Li4BeZnGe2 (space group P-6m2)
functional: r2SCAN meta-GGA
B0: 49 GPa

Cd2AgTlS4 (space group P-42c)
functional: r2SCAN+rVV10
crystallographic density Dx: 5.49 g/cc
crystal binding energy relative to isolated atoms: 3.04 eV per atom